Calculated properties

compound  system  functional  remark  relative energy of the parent bulk polymorph, referenced to bulk monoclinic P21/c [meV per cation]
a free-standing (101) film of 10 cation layers cut from polar orthorhombic (Pca21) ZrO2  polar axis c, bare, faces named by its polarization as cut  r2SCAN+rVV10  not checked against measurements  34.8
substrate-free HfO₂ film with a thickness of 2 cation layers, cut parallel to the (100) plane of the polar Pca21 crystal  polar axis along c, in-plane lattice parameters relaxed, areas refer to the as-cut cell, clean surfaces  HSE06 on r2SCAN+rVV10 geometries  not checked against measurements  72.4
substrate-free Hf₀.₅Zr₀.₅O₂ film with a thickness of 6 cation layers, cut parallel to the (001) plane of the polar Pca21 crystal  polar axis c, Hf and Zr in alternate planes, with 1 × (O added as a peroxide) on each face per 26 Å² cell, faces named by its polarization as cut  LDA on r2SCAN+rVV10 geometries  not checked against measurements  43.9